La5GeSe4 in I4/m, No. 87 by r2SCAN+rVV10 => energy width ΔE of the hyperbolic window 0.00 eV, mean imaginary part of the interband dielectric function from 800 to 2500 nm 3.0
CuZn2 in Cmcm, No. 63 by r2SCAN => energy width ΔE of the hyperbolic window 0.00 eV, mean imaginary part of the interband dielectric function from 800 to 2500 nm 7.6
Au6GaSi in P-1, No. 2 by r2SCAN => energy width ΔE of the hyperbolic window 0.00 eV, mean imaginary part of the interband dielectric function from 800 to 2500 nm 60
Hf2CuIn in P4/mmm, No. 123 by r2SCAN => energy width ΔE of the hyperbolic window 0.00 eV, mean imaginary part of the interband dielectric function from 800 to 2500 nm 46
SrAl in R-3m, No. 166 by r2SCAN+rVV10 => energy width ΔE of the hyperbolic window 0.00 eV, mean imaginary part of the interband dielectric function from 800 to 2500 nm 21
Y2AgGa in Amm2 by r2SCAN => energy width ΔE of the hyperbolic window 0.00 eV, mean imaginary part of the interband dielectric function from 800 to 2500 nm 34
Pt6Zn5In in Immm, No. 71 by r2SCAN => energy width ΔE of the hyperbolic window 0.00 eV, mean imaginary part of the interband dielectric function from 800 to 2500 nm 19
YRh2Al5 in Immm by r2SCAN => energy width ΔE of the hyperbolic window 0.00 eV, mean imaginary part of the interband dielectric function from 800 to 2500 nm 37